Calculated properties

formula  system  functional  remark  total energy relative to the ferroelectric orthorhombic (Pca2_1) film [meV per formula unit]
t-phase HfO₂ (space group P42/nmc)  coherent with the (001) plane of the polar phase at 0% biaxial strain, in its own most stable orientation  LDA  the same calculation in r2SCAN+rVV10 missed its lab check  76.8